Calculated properties

According to GGA-PBEsol, AlAs (ε_[001] = +1%, uniaxial) has a hole mass (harmonic mean over directions) of 0.227 m_e, a shear modulus (Hill average) of 39.52 GPa, a Young's modulus (Hill average) of 100.1 GPa, an energy relative to the unstrained cell of 0.510 meV/atom and a uniaxial stress, positive in tension of 0.737 GPa. Experiment gives unstrained AlAs (F-43m) a shear modulus of 44 GPa and a Young's modulus of 116 GPa. At the LAK level, CuAu-ordered Ga0.5Al0.5N (+2.4% biaxial strain parallel to (001)) shows a hole mass (harmonic mean over directions) of 0.581 m_e, an energy relative to the unstrained cell of 9.892 meV/atom and a mean in-plane stress, positive in tension of 6.390 GPa. According to SCAN, ordered Ge0.5Si0.5C in R3m, No. 160 (+2.4% biaxial strain parallel to (0001)) has a hole mass (harmonic mean over directions) of 0.351 m_e, an energy relative to the unstrained cell of 19.45 meV/atom and a mean in-plane stress, positive in tension of 11.18 GPa. According to AM05+U, ordered Mg0.5Zn0.5O in P4/mmm, No. 123 has a hole mass (harmonic mean over directions) of 0.798 m_e.